Computed values

Task: estimate the DFT (r2SCAN) result for Ba<sub>2</sub>N<sub>6</sub>BrCl (Pm).
Answer: E<sub>f</sub> -1.06 eV per atom

Q: What does PET-OMat-S (machine-learned potential) give for Hf<sub>3</sub>Nb<sub>3</sub>B<sub>4</sub> (Amm2)?
A: The E<sub>f</sub> is -0.55 eV per atom.

Task: estimate the TM result for CrIr<sub>2</sub> (P-62m) (remark: doubtful: it includes the strain energy of another functional's geometry).
Answer: E<sub>f</sub> -0.12 eV per atom

Q: What does DFT-PBEsol give for La<sub>6</sub>SbBi<sub>2</sub>As<sub>3</sub> (C2)?
A: The E<sub>f</sub> is -1.30 eV per atom.

Q: What does rVV10 give for an ultrathin sheet of Li<sub>2</sub>TeI<sub>6</sub> (R-3) (1L)?
A: The E<sub>f</sub> is -0.89 eV per atom.

Q: What does DFT (r2SCAN) give for Mg<sub>3</sub>CuS<sub>2</sub>Te<sub>2</sub> (C2) (remark: doubtful: it includes the strain energy of another functional's geometry)?
A: The E<sub>f</sub> is -0.95 eV per atom.

Task: estimate the DFT (r2SCAN) result for In3S2SeTe (P-1).
Answer: E<sub>f</sub> -0.59 eV per atom

Q: What does DFT-PBEsol give for SrCuBi (P4/nmm)?
A: The E<sub>f</sub> is -0.49 eV per atom.